First-principles data

InGa$_{2}$As$_{3}$ (space group Cc, monoclinic), holes by HSE06 with spin–orbit coupling => peak τ-scaled power factor σS²/τ at room temperature under the constraint abs(S) ≥ 100 μV K⁻¹ 5.6 ×10¹⁰ W/(m K² s), peak τ-scaled power factor σS²/τ at 600 K under the constraint abs(S) ≥ 100 μV K⁻¹ 24 ×10¹⁰ W/(m K² s)
Ba$_{5}$Bi$_{2}$OTe (space group P4/mmm, tetragonal), electrons by r²SCAN with spin–orbit coupling (remark: The undoped crystal's own electrons and holes change the coefficient by 10 μV/K or more up to 10¹⁹ per cm³ at 600 K and up to 10¹⁹ at 900 K, and the second set's often at heavier doping and lower temperature too. Those values, of which some even have their sign reversed, hang on the gap, and on giving electrons and holes the same relaxation time. r2SCAN usually makes a gap too narrow. HSE06 gives these bands a gap of 0.39 eV) => max. power factor/τ (T = 300 K) 7.0 ×10¹⁰ W/(m K² s), max. power factor/τ (T = 600 K) 21 ×10¹⁰ W/(m K² s), max. power factor/τ (T = 900 K) 36 ×10¹⁰ W/(m K² s)
BiTa$_{3}$O$_{9}$ (space group P2$_{1}$/m, monoclinic), holes by HSE06 with spin–orbit coupling => max. power factor/τ (T = 300 K) 11 ×10¹⁰ W/(m K² s), max. power factor/τ (T = 600 K) 20 ×10¹⁰ W/(m K² s), max. power factor/τ (T = 900 K) 24 ×10¹⁰ W/(m K² s)
Ba$_{2}$SrCaSe$_{4}$ (space group P2/m, monoclinic), holes by HSE06 with spin–orbit coupling => max. power factor/τ (T = 300 K) 6.7 ×10¹⁰ W/(m K² s), max. power factor/τ (T = 600 K) 20 ×10¹⁰ W/(m K² s), max. power factor/τ (T = 900 K) 35 ×10¹⁰ W/(m K² s)
Li$_{2}$AuIn (space group F-43m, cubic), electrons by HSE06 with spin–orbit coupling => max. power factor/τ (T = 300 K) 0.0061 ×10¹⁰ W/(m K² s), max. power factor/τ (T = 600 K) 0.020 ×10¹⁰ W/(m K² s), max. power factor/τ (T = 900 K) 0.044 ×10¹⁰ W/(m K² s)
Ag$_{3}$Sn$_{2}$Si$_{3}$P$_{6}$ (space group I-43m, cubic), holes by HSE06 with spin–orbit coupling => max. power factor/τ (T = 300 K) 31 ×10¹⁰ W/(m K² s), max. power factor/τ (T = 600 K) 44 ×10¹⁰ W/(m K² s), max. power factor/τ (T = 900 K) 47 ×10¹⁰ W/(m K² s)
YAl$_{3}$N$_{4}$ (space group Cm, monoclinic), electrons by HSE06 with spin–orbit coupling => max. power factor/τ (T = 300 K) 2.2 ×10¹⁰ W/(m K² s), max. power factor/τ (T = 600 K) 6.0 ×10¹⁰ W/(m K² s), max. power factor/τ (T = 900 K) 11 ×10¹⁰ W/(m K² s)
La$_{5}$GaTe$_{8}$ (space group I-4, tetragonal), electrons by r²SCAN with spin–orbit coupling (remark: The undoped crystal's own electrons and holes change the coefficient by 10 μV/K or more up to 10¹⁸ per cm³ at 900 K, and the second set's often at heavier doping and lower temperature too. Those values hang on the gap, and on giving electrons and holes the same relaxation time. r2SCAN usually makes a gap too narrow. HSE06 gives these bands a gap of 1.38 eV) => peak τ-scaled power factor σS²/τ at room temperature under the constraint abs(S) ≥ 100 μV K⁻¹ 2.9 ×10¹⁰ W/(m K² s)